Simulation summary

RuO2 in C2/m, +1% biaxial strain in the (001) plane, other dimensions held by DFT-r2SCAN => near-Fermi-level density of states (DOS, window half-width ≈ 0.2 eV) 0.516 states/eV per atom, E_strain 3.379 meV/atom, mean in-plane stress σ_∥ (positive = tensile) 5.234 GPa
ordered Ge1.5Si1.5C in Pm, #6, under biaxial strain of +1.5% in the (001) plane by AM05 => near-Fermi-level density of states (DOS, window half-width ≈ 0.2 eV) 0.162 states/eV per atom
GeSeTe in P21/m by LDA+SOC => near-Fermi-level density of states (DOS, window half-width ≈ 0.2 eV) 0.103 states/eV per atom
AlAu5 in P4/mmm, #123, under biaxial strain of +1.6% in the (001) plane, other dimensions fixed by DFT-PBEsol => near-Fermi-level density of states (DOS, window half-width ≈ 0.2 eV) 0.296 states/eV per atom, E_strain 7.842 meV/atom, mean in-plane stress σ_∥ (positive = tensile) 4.444 GPa
VSe2 in R3m, #160, external pressure of 0.5 GPa by DFT (LDA) => near-Fermi-level density of states (DOS, window half-width ≈ 0.2 eV) 0.809 states/eV per atom, ⟨v_F⟩ 1.953 10⁵ m/s, spin polarization near the Fermi level -19.78 %, largest local spin magnetic moment μ_spin 0.507 μB
PbSc4AsTe2 in P2/m, #10 by DFT-r2SCAN => near-Fermi-level density of states (DOS, window half-width ≈ 0.2 eV) 0.372 states/eV per atom, shear modulus (VRH average) 43.02 GPa, polycrystalline Young's modulus (Hill) 107.0 GPa, Poisson's ratio (Hill) 0.243, longitudinal sound velocity v_l (polycrystalline) 4.576 km s⁻¹, shear sound speed (polycrystalline) 2.665 km s⁻¹
In2IrLa in Cmcm, #63 by DFT-PBEsol => near-Fermi-level density of states (DOS, window half-width ≈ 0.2 eV) 0.592 states/eV per atom
Co2Fe2Mn3 in Fmmm, #69 by DFT-PBEsol => near-Fermi-level density of states (DOS, window half-width ≈ 0.2 eV) 1.599 states/eV per atom, spin polarization near the Fermi level 9.25 %, largest local spin magnetic moment μ_spin 2.248 μB
Zn5Au in F-43m, #216 by DFT-PBEsol => near-Fermi-level density of states (DOS, window half-width ≈ 0.2 eV) 0.333 states/eV per atom, relative energy E_rel (reference: Cmmm structure) 66.75 meV/atom
Mg4Ir3 in R-3m, #166, in the Ir3In4 lattice by DFT-r2SCAN => near-Fermi-level density of states (DOS, window half-width ≈ 0.2 eV) 0.854 states/eV per atom
VHf6Sb2 in P-62m, #189, +5.4% [1-100]/[0001] shear strain by LDA (VWN) => near-Fermi-level density of states (DOS, window half-width ≈ 0.2 eV) 0.805 states/eV per atom
Co2TiSi6 in P-3m1, #164, under biaxial strain of -3% in the (11-20) plane, other dimensions fixed by TM => near-Fermi-level density of states (DOS, window half-width ≈ 0.2 eV) 0.342 states/eV per atom
In2IrBa in Cmcm, #63, external pressure of 2 GPa by DFT (LDA) => near-Fermi-level density of states (DOS, window half-width ≈ 0.2 eV) 0.418 states/eV per atom
FeWV6 in Amm2, #38, under biaxial strain of -0.5% in the (001) plane by r²SCAN+rVV10 => near-Fermi-level density of states (DOS, window half-width ≈ 0.2 eV) 1.077 states/eV per atom, E_strain 0.584 meV/atom, mean in-plane stress σ_∥ (positive = tensile) -1.138 GPa
Tl3Pd2Y in P6/mmm, #191 by DFT (LDA) => near-Fermi-level density of states (DOS, window half-width ≈ 0.2 eV) 0.489 states/eV per atom
RuMnI6 in C2/m, #12 by mBEEF => near-Fermi-level density of states (DOS, window half-width ≈ 0.2 eV) 0.460 states/eV per atom, spin polarization near the Fermi level 6.89 %, largest local spin magnetic moment μ_spin 4.350 μB